Calculated properties

Within DD-PBE0 on HSE06 geometries, Mn on La's site in hexagonal La2O3 (P-3m1) (charge -1, spin 5/2, about C3v symmetry, nucleus: Mn with 4 O at 2.08 to 2.15 Å, part of the defect and with the most spin) (remark: not checked against measurements) is found to have a ⁵⁵Mn quadrupole coupling constant CQ of 46.0 MHz.

the aqueous reaction Si(OH)F2-OH + H2PO4⁻ (Si–O bond scission) (3 extra explicit H2O, [etchant] = 1 M, associative pathway) was studied in PBE0-D3(BJ)/SMD//B3LYP-D4 (remark: this method missed its lab check), where its G_rel of the product complex (25 °C, reference: infinitely separated reactants) equals 0.8 kJ/mol.

Within HSE06, a pair made of a carbon atom occupying a silicon lattice site and a sulfur atom occupying an oxygen lattice site (C(Si)–S(O)) in low quartz (silica) (charge +1, spin 1/2, about C1 symmetry, nucleus: O with 2 Si at 1.61 Å, 3.15 Å from the atom with the most spin) is found to have a ¹⁷O hyperfine coupling (Axx + Ayy + Azz)/3 of -3.24 MHz, an anisotropic part b of the ¹⁷O hyperfine interaction (A∥ = a_iso + 2b) of -1.30 MHz, a ¹⁷O quadrupolar coupling constant CQ of -5.40 MHz, a quadrupole asymmetry parameter of 0.13, a spin-up minus spin-down electron count in the atom's Voronoi cell of 0.009 electrons and an integrated p spin density inside the atomic PAW sphere of 0.005 electrons.

Within HSE06, interstitial O atom in the vicinity of the a-SiO2/a-InGaZnO4 interface (site 5.7 Å into a-InGaZnO4 as measured from interface 1, bonding partners 1 In + 1 O + 1 Zn and 2 Ga + 1 In + 1 Zn in charge states +2 and -2, respectively) (remark: one site in one model; a metastable level; not converged with the cell's size; an unsure charge correction; its depth differs with its charge; this method missed its lab check; includes rebonding) is found to have a mass-weighted distortion ΔQ (+2/+1) of 21.5 amu^½ Å.

an extra S atom in amorphous Ru50Ta50 (in one cell, at the highest saddle of the easiest endless path, with nearby atoms Ru 2.25, Ta 2.30, Ta 2.35, Ta 2.37, Ru 2.38, Ta 2.71 Å away) was studied in r²SCAN (remark: a learned potential made the glass), where its partial charge on sulfur from Bader analysis equals -1.14 e, its est. partial vol. of S equals 15.1 Å³ and its largest displacement of any host atom (here Ta) equals 0.87 Å.

A cobalt atom occupying an indium lattice site (Co(In)) in bixbyite indium(III) oxide (In site in a shell of 6 O, mean radius 2.18 Å, charge states 0 and -1 with net moments of 4 μB and 3 μB respectively) was studied in HSE06 (remark: such values missed their lab check), where its Franck–Condon energy EFC in final charge state 0, from the ground-state geometry of initial charge state -1 equals 0.86 eV, its S (q = 0, from the q = -1 geometry) equals 16, its accepting-mode phonon energy ħΩ for charge state 0, along the 0/-1 configuration coordinate equals 50 meV, its Franck–Condon energy EFC in final charge state -1, from the ground-state geometry of initial charge state 0 equals 0.87 eV, its S (q = -1, from the q = 0 geometry) equals 17 and its accepting-mode phonon energy ħΩ for charge state -1, along the 0/-1 configuration coordinate equals 46 meV.

Within PBEsol ΔSCF on HSE06 geometries, an O atom (bonded to 1 H at 0.98 Å, 2 Al at 1.97 to 2.08 Å and 1 Ga at 1.98 Å; bonded to the added H; 0.8 Å into the amorphous Al2O3 from the interface at the Ga face (0001) of GaN) at an O vacancy with added 2 H (charge +2; 0.9 Å into the amorphous Al2O3 from the interface at the Ga face (0001) of GaN) in a stack of Al2O3 on (0001)-oriented GaN (remark: atoms' shifts narrowly missed their lab check; one small model of the interface; the glass has partly ordered) is found to have an O 1s CLS vs. mean BE inside defect-free a-Al2O3 of 2.24 eV, an initial-state contribution to the O 1s core-level shift relative to the mean line position inside defect-free amorphous Al2O3 of 2.49 eV and a final-state term in ΔEB(O 1s), taking the interior mean of the defect-free amorphous Al2O3 as zero of -0.25 eV.

Within RPBE on rescaled rev-vdW-DF2 geometries, atomic hydrogen incorporated interstitially just below the (10-11)-oriented Ru surface (weakest-bound of 7 H_ads per cell (10.6 nm⁻²) taken to its lowest-energy H_sub site ≤ 2.15 Å deep, the rest remaining H_ads) (remark: the same calculation in rev-vdW-DF2 missed its lab check on pure metals) is found to have an E_rel with respect to H_ads of 0.99 eV.